(11-20)-oriented Rb2LiIrH6 surface [P-3m1], 5.9 Å thin film; r2SCAN; ionisation energy: 3.95 eV
silver tellurite (Ag2TeO3) [P21/c], (001) surface, 7.2 Å thin film; r2SCAN; ionisation energy: 4.94 eV
MgTeMoO6 [P21212], sheet, 2 layers; r2SCAN+rVV10; ionisation energy: 8.19 eV
Cs2CeCl6 [P-3m1], (0001) surface, 18.0 Å film; r2SCAN; ionisation energy: 7.26 eV
(110)-oriented beta-TaNO surface [P21/c], 10.5 Å thin film; HLE17; ionisation energy: 6.86 eV
ordered Zr0.75Ti0.25Se2 [R-3m], two-dimensional (2D) nanosheet, 1 ML; rev-vdW-DF2; ionisation energy: 5.63 eV
Li2UBr6 [C2/m], (110) surface, 11.3 Å film; PBEsol; ionisation energy: 5.04 eV
W2SeTe3, sheet; r2SCAN (remark: doubtful); ionisation energy: 5.08 eV
strontium carbonate (SrCO3) [Ama2], (110) surface, 10.7 Å thin film; r2SCAN+D4; ionisation energy: 5.92 eV
TeP2O6F2 [P-3], two-dimensional (2D) nanosheet, 1 ML; r2SCAN+rVV10; ionisation energy: 7.54 eV
(100)-oriented AcHO2 surface [P21/m], 13.0 Å thin film; TPSS; ionisation energy: 4.41 eV
(11-20)-oriented ordered In0.8Ga0.2As surface [R3m], 4.2 Å thin film; HSE06; ionisation energy: 5.55 eV
(11-20)-oriented Na4CdAs2 surface [R-3m], 10.2 Å thin film; PBEsol; ionisation energy: 3.64 eV
ordered HfS0.5Se1.5, two-dimensional (2D) nanosheet; TASK; ionisation energy: 6.19 eV
(010)-oriented MgHgZnS3 surface [Imm2], 8.0 Å thin film; HSE12s; ionisation energy: 6.44 eV
magnesium telluride (MgTe) [Pmmn], (010) surface, 7.0 Å thin film; r2SCAN; ionisation energy: 5.85 eV